Formula & Symmetry & Method & Result \\
\hline
NiCuSb$_{2}$ & P-3m1 & r²SCAN & DOS at the Fermi level (SOC included) 0.35 per eV per atom \\
La$_{2}$ZnSb$_{4}$ & P-4m2 & r²SCAN+rVV10 & DOS at the Fermi level (SOC included) 0.38 per eV per atom \\
Fe$_{2}$CoPt$_{4}$Cu & P4mm & r²SCAN & DOS at the Fermi level (SOC included) 0.63 per eV per atom; SOC-corrected cohesive energy 5.03 eV/atom \\
Ba2Rh3PtSb4 & P-4m2 & r²SCAN & DOS at the Fermi level (SOC included) 0.55 per eV per atom \\